Computed values

an O vacancy with 2 neighboring O replaced by 2 N, near the a-HfO2/a-SiO2 interface (a-HfO2 side of interface 1, d = 1.2 Å) was studied in HISS (remark: one site in one model; involves a charge at which two N have bonded as N2 or its anion; the defect moves or rebonds away from this site; a nearby site is lower; a lower state of another sort isn't counted; an unsure charge correction; the same calculation in HSE06 missed its lab check), where its trap energy ET − EV for the +5/0 transition, with respect to the a-HfO2 valence band equals 3.00 eV.
Within optB88-vdW//rev-vdW-DF2, the decomposition of surface-bound Ir(CH2CHCH2)(CO)3 to surface-bound Ir(CH2CHCH)(CO)3 and H on Ir(211) with 2.2 coadsorbed CH2CHCH2 per nm² (surface cell area 1.82 nm²) (remark: the same calculation in rev-vdW-DF2 missed its lab check on clean surfaces' barriers; it may split as it lands) is found to have a forward barrier Ea,fwd, referenced to the adsorbed reactant of 0.64 eV.
Os_i migration in nickel disilicide in Fm-3m, No. 225 was studied in RPBE on r²SCAN geometries (remark: not checked against measurements), where its 3D migration barrier equals 3.89 eV and its highest saddle-point energy along the Os diffusion path relative to bulk Os equals 4.53 eV.
Zr–N bond scission by HCl(aq) in the ZrF3-NH2 cluster model of an oxidized Zr nitride surface (reactants plus 3 explicit H2O, preformed etchant complex conc. 1 M, incoming group attaches to the metal first) was studied in ωB97M-V/SMD//B3LYP-D4 (remark: this method missed its lab check; includes the metal's uptake of water; the metal may hold too few waters), where its electronic complexation energy (reactant complex minus separated reactants) equals -250.2 kJ mol⁻¹, its ΔE_elec of TS1 (Zr-Cl formation) vs. separated reactants equals -219.9 kJ mol⁻¹, its electronic energy, with respect to the isolated reactants, of the intermediate with the bond unbroken and a new group other than H2O bound to the metal centre equals -228.4 kJ mol⁻¹, its relative electronic energy of transition state 2 (Zr-N scission and H transfer, separated reactants as zero) equals -194.6 kJ mol⁻¹ and its relative electronic energy of the product complex (separated reactants set to zero) equals -244.8 kJ mol⁻¹.